Calculated properties

compound; symmetry; system; theory; remark; result
α-cristobalite SiO2(101) at a single-silanol coverage of 4.9 groups/nm²; -; etch step (*O)3Si(CH3) + H(g) → (*O)3Si(CH2•) + H2(g) (H• taking H), simulation box with 1.63 nm² in-plane area; rev-vdW-DF2//r2SCAN+rVV10; "r2SCAN+rVV10 missed its lab check on barriers; semilocal DFT tends to lower or remove radicals' barriers"; "activation energy from the adsorbed state 0.23 eV; transition state energy E_TS referenced to the free reactants 0.14 eV; E_a,rev (from adsorbed products) 0.31 eV; effective activation energy E_a,eff (largest rise from any state to any subsequent state, desorption included) 0.23 eV"
decomposition of adsorbed SiCl3N(C(CH3)(NCH3))(CH3) to adsorbed Me-amd and SiCl3 on Si-terminated MnP-type RhSi(011) (lattice parameters b < a < c); -; Me-amd: N,N'-dimethylacetamidinate; rev-vdW-DF2; "not checked against measurements; a lower, chelated state may have been missed"; reaction energy with each species adsorbed separately -1.17 eV
dissociation of an isolated SiHClBrI molecule into SiHClBr and I⁻ upon capture of a free electron; -; -; PBE0-D3(BJ)//ωB97X-D3(BJ); not checked against measurements; thermochemical reaction threshold ΔE(0 K) 0.10 eV
wurtzite gallium(III) nitride; P6_3mc; interstitial palladium atom (Pd_i), growth conditions chosen to minimise the dopant's formation energy, Pd chemical potential -1.05 eV referenced to the element; r2SCAN with HSE06 band edges; "a lower state may be missing; the defect may not keep this charge in a larger cell; an unsure finite-size correction; not checked against measurements"; defect formation energy of the +4 charge state for E_F at the valence band edge 5.54 eV